low-density amorphous InGaZnO₄ (4.75 g/cm³), Zn atom (bonded to 4 O; 3.45 Å from the defect) at interstitial H (charge -1; as a hydroxyl; nearest metals Ga at 2.4 Å, In at 2.5 Å, In at 2.6 Å, In at 2.8 Å and Ga at 3.0 Å) by LAK on r²SCAN geometries (remark: such values missed their lab check; a learned potential made the glass; it may ionize in a larger cell; metals trap two of the electrons, and in HSE06 such forms are almost never as stable as charge +1) → ⁶⁷Zn quadrupole coupling constant (C_Q) 19.8 MHz